Simulation summary

According to r²SCAN, LaMgPd2Ga (space group I-4m2) has an interband imaginary permittivity ε″ at 3 eV of 10 and an interband imaginary permittivity ε″ at 5 eV of 4.8.

According to r²SCAN, monoclinic Sc₈MgC₅ (space group C2/m, #12) has an interband imaginary permittivity ε″ at 0.5 eV of 22, an interband imaginary permittivity ε″ at 0.75 eV of 19, an interband imaginary permittivity ε″ at 1 eV of 13, an interband imaginary permittivity ε″ at 1.25 eV of 13, an interband imaginary permittivity ε″ at 1.5 eV of 14 and an interband imaginary permittivity ε″ at 2 eV of 12.

According to r²SCAN, cubic Y₆Mg₂₃Sb (space group Fm-3m, #225) has an interband imaginary permittivity ε″ at 3 eV of 8.8 and an interband imaginary permittivity ε″ at 5 eV of 2.8.

According to r²SCAN, monoclinic Y₃Ir₃Si (space group C2/m, #12) has an interband imaginary permittivity ε″ at 0.5 eV of 55, an interband imaginary permittivity ε″ at 0.75 eV of 38, an interband imaginary permittivity ε″ at 1 eV of 32, an interband imaginary permittivity ε″ at 1.25 eV of 31, an interband imaginary permittivity ε″ at 1.5 eV of 28 and an interband imaginary permittivity ε″ at 2 eV of 23.

According to r²SCAN, tetragonal Ni₅SnGe (space group P4/mmm, #123) has an interband imaginary permittivity ε″ at 3 eV of 10 and an interband imaginary permittivity ε″ at 5 eV of 7.1.

According to r²SCAN, BaScPd (space group P4/nmm) has an interband imaginary permittivity ε″ at 3 eV of 5.3 and an interband imaginary permittivity ε″ at 5 eV of 4.9.

At the r²SCAN level, orthorhombic Hf₇B₆CN₂ (space group Cmmm, #65) shows an interband imaginary permittivity ε″ at 3 eV of 13 and an interband imaginary permittivity ε″ at 5 eV of 7.2.

At the r²SCAN level, tetragonal La₂Ir₄CuSi₃ (space group P-4m2, #115) shows an interband imaginary permittivity ε″ at 0.5 eV of 41, an interband imaginary permittivity ε″ at 0.75 eV of 33, an interband imaginary permittivity ε″ at 1 eV of 32, an interband imaginary permittivity ε″ at 1.25 eV of 22, an interband imaginary permittivity ε″ at 1.5 eV of 25 and an interband imaginary permittivity ε″ at 2 eV of 20.

At the r²SCAN+rVV10 level, cubic Bi₃SbAs₄ (space group Pm-3m, #221) shows an interband imaginary permittivity ε″ at 3 eV of 2.5 and an interband imaginary permittivity ε″ at 5 eV of 0.53.

At the r²SCAN level, Zr5PdBi3 (space group P63/mcm) shows an interband imaginary permittivity ε″ at 0.5 eV of 63, an interband imaginary permittivity ε″ at 0.75 eV of 43, an interband imaginary permittivity ε″ at 1 eV of 34, an interband imaginary permittivity ε″ at 1.25 eV of 25, an interband imaginary permittivity ε″ at 1.5 eV of 22 and an interband imaginary permittivity ε″ at 2 eV of 18.

According to r²SCAN, tetragonal BaCuTe₂S₄ (space group I-42m, #121) has an interband imaginary permittivity ε″ at 0.5 eV of 14, an interband imaginary permittivity ε″ at 0.75 eV of 19, an interband imaginary permittivity ε″ at 1 eV of 36, an interband imaginary permittivity ε″ at 1.25 eV of 22, an interband imaginary permittivity ε″ at 1.5 eV of 12 and an interband imaginary permittivity ε″ at 2 eV of 6.0.

At the r²SCAN level, TaCoZn (space group Cmcm) shows an interband imaginary permittivity ε″ at 3 eV of 20 and an interband imaginary permittivity ε″ at 5 eV of 11.